According to DD-RSH-CAM, NaBrF2 (P63/mmc) (at 4 GPa) has a theoretical bandgap energy of 5.50 eV.
According to optPBE-vdW, Ni$_{2}$P$_{2}$Sc (I4/mmm) has a formation energy of -0.90 eV/atom.
At the r2SCAN+rVV10+SOC level, I$_{3}$KSr (Cmcm) shows an average volume per atom of 42.7 A^3/atom.
According to optPBE-vdW, Ca$_{4}$O$_{9}$Ta$_{2}$ (P6$_{3}$/m) (remark: doubtful: it includes the strain energy of another functional's geometry) has a formation energy of -3.30 eV/atom.